Calculated properties

Compound  Space group  Functional  Incompressibility [GPa]
Sr3CaBi6  C2  PBEsol  39